First-principles data

* CCHC(CC)CHCHCC* dissociation into CCHCCHCHCC* and C2* on Ru(0001): harmonic transition-state theory on rev-vdW-DF2 (remark: this method missed its lab check on barriers) base-10 logarithm of the forward reaction rate constant in s⁻¹ at 200 °C -0.2, base-10 logarithm of the forward reaction rate constant in s⁻¹ at 300 °C 2.2, base-10 logarithm of the forward reaction rate constant in s⁻¹ at 400 °C 3.8, lg(k_rev/s⁻¹) at 300 °C, site-normalised, unit coverages 2.8
* the reaction MoO(CH2CHCHCH2)* → MoO* + CH2CHCHCH2* on Mo(110): harmonic transition-state theory on RPBE//rev-vdW-DF2 (remark: close to its periodic image, so may depend on the cell's size) base-10 logarithm of the forward reaction rate constant in s⁻¹ at 200 °C 4.3, base-10 logarithm of the forward reaction rate constant in s⁻¹ at 300 °C 5.9, base-10 logarithm of the forward reaction rate constant in s⁻¹ at 400 °C 7.1